Computed values

InNa₃P₂ (No. 14)
functional: HSE06
bulk modulus K at the HSE06 level: 38 GPa
shear modulus (HSE06): 21 GPa
Young's modulus E from the HSE06 hybrid functional: 53 GPa